Calculated properties

Task: estimate the DFT-r2SCAN result for Cu2Be (space group Fm-3m) (along: 1 0 0).
Answer: theoretical tensile strength σ_max in the cubic [001] direction 24.5 GPa and ε at σ_max in tension 28 %

Task: estimate the DFT-r2SCAN result for Li4NiCu22 (space group F-43m) (along: 1 0 0).
Answer: theoretical tensile strength σ_max in the cubic [001] direction 19.2 GPa and ε at σ_max in tension 24 %